Crystal  Symmetry  Method  Result
CoW2B2  #71  r²SCAN  states at the Fermi level per eV per atom of its element (W 5d) 0.51; states at the Fermi level per eV per atom of its element (Co 3d) 1.05; states at the Fermi level per eV per atom of its element (B 2p) 0.096
Pt4NiLa2Si3  #115  r²SCAN  site moments (Ni) 0.28 μB
MgNi(OH)2Cl2  P3m1  r2SCAN+U+rVV10  mean Bader basin volume (Mg) 5.0 Å³; mean Bader basin volume (Ni) 9.8 Å³; mean Bader basin volume (O) 15.6 Å³; mean Bader basin volume (H) 2.2 Å³; mean Bader basin volume (Cl) 24.1 Å³
K2PtI6O18  #148  r²SCAN  bulk over shear modulus 1.32; longitudinal sound speed 3.32 km/s; transverse sound speed 2.04 km/s; mean sound speed 2.25 km/s; Debye temperature 269 K; minimum lattice thermal conductivity 0.66 W/(m K)
Np2Ac5O12  #1  r2SCAN+U  magnetisation 0.17 T
Rh6Ir2Zn  C2/m  r²SCAN  unscreened plasma energy of free electrons 3.92 eV; least unscreened plasma energy over polarisations 3.72 eV; plasmonic quality −ε1/ε2 at 633 nm 0.88; sunlight absorbed by an opaque piece 21 %; daylight through a 10 nm film 11 %; width of hyperbolic range 0.00 eV
SnIrNi2  #123  r²SCAN  colour CIELAB (L*) 82; colour CIELAB (a*) -1; colour CIELAB (b*) 2; colour CIELAB (C*) 2
Mg2CuZn2  Cmc21  r²SCAN  interband ε2 (0.5 eV) 71; interband ε2 (0.75 eV) 75; interband ε2 (1 eV) 62; interband ε2 (1.25 eV) 64; interband ε2 (1.5 eV) 54; interband ε2 (2 eV) 20